{"formula": "Ag₃AsMg₂O₆", "sg": "P3₁12, No. 151", "xc": "r2SCAN", "density [g/cm³]": 6.24, "energy above competing phases [meV/atom]": -31, "cohesive energy [eV/atom]": 4.21}
{"formula": "cassiterite (O₂Sn)", "xc": "r2SCAN", "shear modulus [GPa]": 98, "Young's modulus [GPa]": 255, "observed": "shear modulus = 101.7 GPa, Young's modulus = 233 GPa"}